First-principles data

[r2SCAN+D3(BJ)] trigonal ordered W0.25Mo0.75S0.25Se1.75 (P3m1, No. 156), pressure: 3 GPa: atomic volume = 19.1 Å^3/atom